Simulation summary

At the rigid-ion Morse (force field) level, SrCaZr2O6 in Pmn2_1 shows a V/N of 13.5 Å³/atom.